Q: What does PBEsol, with HSE06's band energies give for ReAlGe [P4/nmm, No. 129] (carriers: holes)?
A: The hole mobility μ_h along the most favorable axis, calculated with full matrix elements is 440 cm2/V·s, the basal-plane hole mobility (tetragonal, trigonal or hexagonal crystal) is 440 cm2/V·s, the μ_h along c (tetragonal, trigonal or hexagonal) is 27 cm2/V·s, the p-type weighted mobility μ_p(m_d*/m_0)^(3/2) is 130 cm2/V·s, the hole momentum relaxation time is 61 fs and the magnitude of the Seebeck coefficient at a hole concentration of 10¹⁸ cm⁻³ in that model is 380 μV K⁻¹.

Q: What does vdW-DF3-opt2 give for Ta₂S [I4/mmm, No. 139]?
A: The ρ is 11.75 g cm⁻³, the decomposition energy (negative if stable) is 77 meV atom⁻¹ and the electronic DOS g(E_F) is 0.66 per eV per atom.

Task: estimate the r2SCAN meta-GGA result for a (121)-oriented surface of ScAlO₃ perovskite.
Answer: E_vac − E_VBM 6.84 eV

Q: What does r2SCAN+rVV10 give for SrGa2Se4 [Cccm]?
A: The formation enthalpy is -1.23 eV atom⁻¹.

Q: What does r2SCAN+rVV10 give for PS₂ [P2₁, No. 4]?
A: The shear modulus is 9 GPa and the modulus of elasticity in tension is 23 GPa.

Task: estimate the DD-RSH-CAM with spin-orbit coupling result for Cu2AlBSe4 [I-4].
Answer: offset of the lowest direct gap above the band gap calculated with DD-RSH-CAM 0.00 eV

Q: What does r2SCAN meta-GGA give for Ag₃AsS₄ [Pmn2₁, No. 31]?
A: The ρ is 4.84 g cm⁻³, the decomposition energy (negative if stable) is -2 meV atom⁻¹ and the crystal binding energy relative to isolated atoms is 3.06 eV atom⁻¹.

Task: estimate the evGW0 from r2SCAN result for As₂SO₆ [P2₁2₁2, No. 18].
Answer: minimum direct band gap (evGW0) 7.59 eV

Q: What does r2SCAN meta-GGA give for a (100)-oriented surface of Na₆CdI₈ [Fm3̄m, No. 225]?
A: The surface energy σ is 0.13 J/m2.

Q: What does r2SCAN+rVV10 give for Hg₅Pb [Pmmn, No. 59]?
A: The net magnetization is 0.00 Bohr magnetons per atom.

Q: What does r2SCAN+rVV10 give for defect chalcopyrite CdAl₂Te₄?
A: The formation enthalpy is -0.55 eV atom⁻¹.

Q: What does AMSET without the carriers' screening of phonons (r2SCAN's bands fitted to HSE06's, with spin-orbit coupling) give for chalcopyrite MgGeP₂?
A: The μ_h (AMSET, 600 K) is 51 cm2/V·s, the AMSET-calculated p-type power factor maximized over carrier concentration at 600 K is 20.7 μW/(cm K²), the p-type Seebeck coefficient S (10¹⁹ cm⁻³, 600 K, AMSET) is 364 μV K⁻¹, the peak p-type ZT at 600 K with an assumed lattice thermal conductivity is 0.63, the hole drift mobility along the second-best axis at T = 600 K from AMSET is 45 cm2/V·s and the polar optical phonon scattering rate of holes in the pure crystal at 600 K is 52.6 per ps.

Task: estimate the DFT (PBEsol) result for a (112̄0)-oriented surface of Mg₅Rh₂ [P6₃/mmc, No. 194].
Answer: work function φ 3.84 eV

Q: What does r2SCAN+DMFT at 600 K with a fixed double counting, paramagnetic, with an assumed rate for phonons give for L21 Co₂NbGa?
A: The ρ_DMFT(600 K) is 143 uOhm cm.

Q: What does r2SCAN+rVV10 give for SrCu₂O₂ [I4₁/amd, No. 141]?
A: The ρ is 5.71 g cm⁻³, the decomposition energy (negative if stable) is 41 meV atom⁻¹ and the crystal binding energy relative to isolated atoms is 4.73 eV atom⁻¹.
In the lab, it shows a density of 5.51 g/cm³ (single crystal, direct density measurement).

Task: estimate the Boltzmann equation in r2SCAN+rVV10 result for In2AlAsSe3 [Cm].
Answer: anisotropy factor κ_lat(max)/κ_lat(min) at T = 300 K from the BTE with the r2SCAN meta-GGA 2.11, lowest principal lattice thermal conductivity at 300 K from the phonon Boltzmann equation with r2SCAN force constants 3.33 W m⁻¹ K⁻¹, average frequency-normalised phonon broadening at 300 K from r2SCAN including dispersion interactions 1.0 % and orientation-averaged phonon thermal conductivity at 300 K from r²SCAN Boltzmann transport calculations 4.75 W m⁻¹ K⁻¹

Task: estimate the DFT (PBEsol) result for IrAl₂Si₂ [C2/m, No. 12].
Answer: ρ 6.51 g cm⁻³, decomposition energy (negative if stable) 60 meV atom⁻¹ and electronic DOS g(E_F) 0.16 per eV per atom

Q: What does r2SCAN, from the optical spectrum give for MnNi₄Zn₃ [I4/mmm, No. 139]?
A: The ħω_p (Drude) is 4.36 eV.

Q: What does r2SCAN+rVV10 give for ottemannite Sn2S3 [Pnma]?
A: The a-axis lattice thermal conductivity at 300 K (r2SCAN, phonon BTE) is 0.97 W m⁻¹ K⁻¹, the κ_lat,b (300 K, BTE, r2SCAN) is 4.51 W m⁻¹ K⁻¹, the c-axis phonon thermal conductivity κ_ph at T = 300 K (Boltzmann transport equation, r²SCAN meta-GGA) is 0.77 W m⁻¹ K⁻¹, the phonon mean-free-path at a normalised accumulated thermal conductivity of 0.5 at 300 K (Peierls–Boltzmann equation, r²SCAN) is 13.9 nm, the lattice contribution to the thermal conductivity at 300 K (directional average, single isotope per element, r2SCAN + BTE) is 2.13 W m⁻¹ K⁻¹ and the Γ_4ph/Γ_total of heat-carrying phonons at 300 K (r2SCAN, BTE) is 11.7 %.

Q: What does r2SCAN+U give for ZnCoFe₄O₈ [R3m, No. 160] (temperature: 300, grain: 50)?
A: The 4-phonon to total scattering rate ratio τ_4ph⁻¹/τ_tot⁻¹ for heat-carrying modes (phonon BTE, r2SCAN+U, 300 K) is 4.8 %, the thermal-conductivity-weighted median phonon mean free path Λ_50 at 300 K (Boltzmann transport, r2SCAN with Hubbard U) is 135.3 nm and the κ_L/κ_L,bulk for 50 nm grains at 300 K (r2SCAN+U) is 35.1 %.

Q: What does r2SCAN meta-GGA give for ordered Rb₀.₂₅Na₀.₇₅Hg [Pmma, No. 51]?
A: The net magnetization is 0.00 Bohr magnetons per atom.

Q: What does HSE06 hybrid DFT give for CoScTe [F4̄3m, No. 216]?
A: The computed band-gap energy is 1.30 eV.

Task: estimate the r2SCAN, with independent particles result for Hg2Tl7 [P-3m1].
Answer: film extinction coefficient at 193 nm 1.52, refractive index n of the film at 193 nm 0.61 and thickness needed to block 193 nm light to OD 3 77 nm

Task: estimate the r2SCAN meta-GGA result for Fe₆CoAl [R3̄m, No. 166].
Answer: shear modulus 92 GPa and modulus of elasticity in tension 234 GPa